Calculated properties

one N atom replacing one O atom in amorphous In-Zn oxide (In:Zn atomic ratio 1:2), 3-fold O site, pre-defect bonds to Zn of 1.86/1.90/1.90 Å; HSE06 (remark: a learned potential made the glass; not checked against measurements, and a related check on crystals missed; a single hole may be bound too weakly; one site in one model); effective U parameter (correlation energy): 0.16 eV
4H-silicon carbide (P63mc), nearest-neighbor C_Si–H_i pair, 4H polytype, charge 0, Cs symmetry, local vibrational mode: the 5th highest of 5, mostly of atoms other than the defect's H and C, in a phonon gap; r2SCAN (remark: its lab check passed, but had no case like this); ν_harm: 674 1/cm; harmonic LVM frequency ω after D-for-H substitution at the defect: 662 1/cm; harmonic wavenumber ν̃ with the defect's carbon-12 atom replaced by carbon-13: 674 1/cm; harmonic frequency with ¹³C replacing one ¹²C atom 1.10 Å from the defect's H: 662 1/cm
CH3NC on Ru(0001); RPBE//rev-vdW-DF2 (remark: the same calculation in rev-vdW-DF2 missed its lab check); formation energy E_f with respect to gaseous CH4, NH3 and H2: 2.93 eV
initially clean monoclinic HfO2(-111) with 6.9 HBr per nm² adsorbed, A = 1.31 nm² per surface cell; HSE06//r2SCAN+rVV10 (remark: a rebuilt layer, which a real surface needn't reach); change in vacuum level on surface modification, aligned to the potential in the slab interior: 1.26 eV
gas-phase reaction MoOF4 + SiH(NH2)3 → MoH(OSi(NH2)3)F4, second reactant: a molecular model of a hydride on nitride; surface modeled: silicon nitride; ωB97X-V (remark: the new group bends back onto the metal, which a surface may not allow); product Si-H distance for the bond that was broken: 4.22 Å; Mayer bond index for the cleaved Si-H bond in the product: 0.00; length of the newly formed Mo–H bond in the product: 1.64 Å; Mo–H Mayer bond order in the product (new bond): 0.92; length of the newly formed Si–O bond in the product: 1.66 Å; Si–O Mayer bond order in the product (new bond): 1.06
InGaZnO4 with an amorphous structure, O atom (bonded to 3 In and 1 Ga at 1.91 to 2.34 Å), defect-free quenched configuration #8; r2SCAN (remark: such values missed their lab check; a learned potential made the glass); C_Q(¹⁷O): 3.43 MHz; quadrupole asymmetry parameter η: 0.10
amorphous In-Ga-Zn oxide (In:Ga:Zn = 4:2:3), O atom (neighbours Ga at 1.82 Å (which has 4 O), Zn at 1.95 Å (4 O), In at 2.23 Å (5 O)), defect-free, quenched sample 2; r2SCAN (remark: not checked against measurements; a learned potential made the glass); initial-state O 1s core-level binding energy shift relative to the O average in the defect-free film: -0.07 eV
c-indium oxide, Be_In center, In site type: 6 × O at mean 2.19 Å, spin polarization 1 μB at q = 0 and 0 μB at q = -1; HSE06 (remark: the same atoms are lower as another defect; such values missed their lab check); relaxation energy in charge state 0, from the equilibrium geometry of charge state -1: 0.91 eV; S_HR in charge state 0, from the geometry of charge state -1: 28; effective phonon energy ħΩ in charge state 0, along the 0/-1 configuration coordinate: 27 meV; relaxation energy in charge state -1, from the equilibrium geometry of charge state 0: 1.15 eV; S_HR in charge state -1, from the geometry of charge state 0: 33; effective phonon energy ħΩ in charge state -1, along the 0/-1 configuration coordinate: 31 meV
amorphous Si3N4 with 4.3 NH2 and 4.3 NH per nm², 1-octanethiol adsorbed, 2.33 nm² cell; transition-state theory on rev-vdW-DF2//r2SCAN+rVV10 (remark: not checked against measurements; one patch of a glass that a learned potential made; the slab has a lower form); Arrhenius activation energy E_a,des for desorption of the intact molecule, T = 250 °C: 0.86 eV; log10 of the rate coefficient for molecular desorption in s⁻¹ at 150 °C: 9.0; log10 of the rate coefficient for molecular desorption in s⁻¹ at 250 °C: 11.0; log10 of the rate coefficient for molecular desorption in s⁻¹ at 350 °C: 12.3
K2Ni12As7 (P-6), DFT-r2SCAN optimised crystal structure; PBEsol; ballistic conductance per unit area across the (0001) plane: 0.560 ×10¹⁵ S/m²; ballistic conductance per unit area across the (10-10) plane: 0.240 ×10¹⁵ S/m²; ballistic conductance per unit area across the (11-20) plane: 0.238 ×10¹⁵ S/m²; ballistic conductance per unit area across the (10-11) plane: 0.516 ×10¹⁵ S/m²
a shorted capacitor of wurtzite AlN (0001) between C-ended TaC(111) electrodes, 8 cation planes thick, rock-salt TaC strained to fit the film, abrupt single-domain model; self-consistent HSE06 on r2SCAN+rVV10 geometries (remark: not checked against measurements; a hybrid is unreliable in the metal); out-of-plane electric field in the film (negative when opposite to the polarization): 9.6 MV/cm
an O vacancy near the interface of amorphous Al2O3 on amorphous In3GaZn2O8, 2.6 Å into the amorphous In3GaZn2O8 from interface 1, total charge +2, reaction: among the atoms of H in the O vacancy + H on a nearby anion, a step that breaks In-H, Zn-H and O-H and forms In-H and O-H; r2SCAN (remark: one path at one site in one model; a more direct path may be much lower; not checked against measurements); E_a (forward): 1.75 eV; activation energy of the reverse reaction: 1.74 eV
CH3Cl on Rh(211); rev-vdW-DF2; change in zero-point energy upon adsorption: 0.02 eV; q_Bader(ads): 0.07 e; change in work function due to adsorption of one adsorbate per 1.07 nm²: -0.77 eV; highest adsorbate normal-mode frequency (harmonic approximation): 3100 1/cm
Ga2O3 with an amorphous structure, O atom (of a hydroxyl; neighbours Ga at 1.84 Å (which has 4 O), Ga at 1.87 Å (5 O); H at 1.006 Å; 1.01 Å from the defect) at interstitial H (charge +1; as a hydroxyl; nearest metals Ga at 2.3 Å, Ga at 2.4 Å, Ga at 2.4 Å, Ga at 2.8 Å and Ga at 3.0 Å), smeared by 1 eV, energy axis anchored to the peak position measured for ZnO; r2SCAN with a full core hole (remark: not checked against measurements; a learned potential made the glass); O K-edge absorption cross section at the 1st of 2 peaks: 1.11 Mb; O K-edge XAS peak cross-section (peak 2 of 2): 1.30 Mb
the gas-phase reaction GaCl2(NEt2) → GaHCl2 + EtN=CHMe; PBE0-D3(BJ) (remark: not checked against measurements); enthalpy of reaction at 298 K: 116.8 kJ/mol; molar reaction entropy Δ_rS_m at 298 K and 1 bar: 180 J/(mol K)
Si(100)-(2×1), with one H on each dimer atom, RuO4 adsorbed, 1.18 nm² cell; transition-state theory on HSE06-D3(BJ)//r2SCAN+rVV10 (remark: not checked against measurements; a lower, reacted state exists; an electron probably moves on adsorption); Arrhenius activation energy E_a,des for desorption of the intact molecule, T = 250 °C: 0.23 eV; log10 of the rate coefficient for molecular desorption in s⁻¹ at 150 °C: 12.3; log10 of the rate coefficient for molecular desorption in s⁻¹ at 250 °C: 12.9
the reactant complex of the gas-phase ligand exchange MoF6 + AlCl3 → MoClF5 + AlCl2F, singlet; ωB97M-V//ωB97X-D3(BJ) (remark: not checked against measurements); H_rel (298 K, separated reactants as zero): -42.4 kJ/mol
CaNiGe2 (Cmcm), r2SCAN-relaxed structure, c < a < b; LAK; a-axis ρ₀λ figure of merit in the constant-mean-free-path approximation: 14.1 ×10⁻¹⁶ Ω m²; ρλ along the b axis at constant λ: 18.8 ×10⁻¹⁶ Ω m²; product of bulk resistivity and electron mean free path for current along c, with constant mean free path: 10.9 ×10⁻¹⁶ Ω m²; constant-mean-free-path ρλ (harmonic mean over the three principal axes): 13.9 ×10⁻¹⁶ Ω m²
low quartz (silica), nearest-neighbor C_Si–O_i pair, charge +1, spin 1/2, about C1 symmetry, nucleus: Si with 4 O at 1.61 Å, 3.2 Å from the atom with the most spin; r2SCAN on HSE06 geometries; N↑ − N↓ in the atom's Voronoi cell: 0.000 electrons
isolated neutral Al–La atom pair, lowest electronic state found, positive when La carries the partial positive charge; scalar-relativistic r2SCAN; dipole moment at a separation of 1.2 Å: 4.73 D; dipole moment at a separation of 1.3 Å: 4.30 D; dipole moment at a separation of 1.4 Å: 4.75 D; dipole moment at a separation of 1.5 Å: 5.20 D; dipole moment at a separation of 1.6 Å: 5.58 D; dipole moment at a separation of 1.8 Å: 5.98 D
gaseous AlMe3(PH3), name: trimethyl(phosphine)aluminium; r2SCAN-D4//ωB97X-D3(BJ) (remark: not checked against measurements; the ion is at best metastable); vertical detachment energy of the anion: 1.25 eV
electron-impact dissociative attachment of AlF3(C2H4) gas forming AlF2(C2H4) and F⁻; PBE0-D3(BJ)//ωB97X-D3(BJ) (remark: not checked against measurements); E_th (thermochemical, 0 K): 2.70 eV
3.0×10²¹ cm⁻³ Bi-doped SiC (polytype 4H, P63mc, C-site dopant fraction 6.25%), neutral dopants periodically arranged on hexagonal sites (4 Si neighbors, symmetry 3m), undoped lattice constants from r2SCAN, SOC omitted; HSE06 on r2SCAN geometries (remark: not checked against measurements; another form is close in energy, and other methods may prefer it); supercell magnetic moment per dopant atom: 0.56 μ_B; Bi local moment: 0.15 μ_B; magnetic moment on the atoms neighboring Bi: 0.07 μ_B
zinc-blende aluminum phosphide, S_P center, charge state +1; HSE06; onsite force constant Φ_ii of the sulfur atom along any direction: 8.2 eV/Å²
iridium (Ir) (Fm-3m), freestanding 0.68-nm-thick (110)-oriented thin film, 5-atomic-layer slab, ordered F adsorption on the top side at a coverage of 9.5 × 10¹⁴ atoms/cm², conduction along [1-10] at 300 K; PBEsol + non-self-consistent spin-orbit coupling on rescaled r2SCAN geometries (remark: not checked against measurements; functionals differ widely on its moments); G_ball/W: 12.1 G₀/nm; specific ballistic conductance G_b/A: 1.38 ×10¹⁵ S/m²; (G_bal/A)/(G_bal/A)_bulk: 0.710; σ/σ_bulk in the constant relaxation time approximation with τ = τ_bulk: 0.427; ballistic conductance normalized to the clean-film value in the same crystallographic direction: 1.02
supported Mn_2 cluster on a single layer of MoS2, lowest-energy structure found, unreacted with the surface; rev-vdW-DF2 (remark: the same calculation in r2SCAN+rVV10 missed its lab check; rests on an intact structure that is metastable against reacting with the surface); energy released per atom when isolated adatoms aggregate into the cluster (positive if exothermic): 0.53 eV; energy required to detach a single atom from the cluster onto the bare surface as an isolated adatom: 1.06 eV; E_b/n relative to isolated gas-phase atoms (positive = bound): 1.51 eV
Si substitutional at the W site of freestanding single-layer 2H-WS2; rev-vdW-DF2 (remark: not checked against measurements); formation energy when neutral (from diamond-structure Si and bcc W): 4.18 eV
amorphous 10:1:1 indium-gallium-zinc oxide, In atom (neighbours O at 2.12, 2.12, 2.14, 2.18 and 2.53 Å; H at 2.23 Å; nearest metal In at 3.37 Å; 2.23 Å from the defect) at interstitial H (charge 0; as H on metal; nearest metals Zn at 1.7 Å, In at 2.2 Å, In at 2.8 Å, In at 3.0 Å and Ga at 3.2 Å); HSE06 on r2SCAN geometries (remark: a learned potential made the glass; the structure isn't a minimum in HSE06; this method's Ga and In couplings were 30 to 70% too small in two measured radicals; the isotropic part lacks core polarization; this form is never the stable one in HSE06); A_iso(¹¹⁵In): -157 MHz; ¹¹⁵In A-tensor principal value (smallest by absolute value): -143 MHz; ¹¹⁵In hyperfine coupling tensor principal component (intermediate in magnitude): -162 MHz; largest-magnitude principal value of the ¹¹⁵In hyperfine tensor: -166 MHz
CHCHCHCHCC* + O* → CCHCHCHCC* + OH* step on the (111) surface of Cu; rev-vdW-DF2 (remark: not checked against measurements); reaction energy for separately adsorbed reactants and products: -0.41 eV
single Al adatom on hydroxylated α-Al2O3(0001), with 15.3 bridging OH per nm², unreacted with the surface; r2SCAN+rVV10 (remark: this method missed its lab check); binding energy relative to the free atom (positive = bound): 1.32 eV
aqueous oxidation of the Si-Si bond of SiF-Si at a corner of a ten-atom cage cut from silicon and capped with H, as on a (111) face (a cluster model of silicon) by peracetic acid, 1 M etchant, +3 explicit H2O, multi-step oxidation; B3LYP-D4/C-PCM (remark: this method missed its lab check); ΔG at 25 °C from the lower to the upper of the two points defining the ωB97M-V barrier: 81.9 kJ/mol
gas-phase reaction H2O + cyclo[OSiH2OSiH2] → HOSiH2OSiH2OH, second reactant: a molecular model of a siloxane ring of two Si; surface modeled: silica; PW6B95-D3(BJ)//ωB97X-D3(BJ) (remark: not checked against measurements); ΔH_rxn at 298 K: -117.1 kJ/mol